First-principles data

gas-phase dissociative ionization e⁻ + Hf(OMe)4(NMe3) → Hf(OMe)3(NMe3)⁺ + OCH3 + 2 e⁻ by PBE0-D3(BJ)//ωB97X-D3(BJ) (remark: not checked against measurements) => thermochemical threshold energy at 0 K 8.77 eV